We ran ωB97M-V//ωB97X-D3(BJ) on gaseous OsOF⁻ (anion of: fluorooxoosmium) and found that its ground-state multiplicity is 1.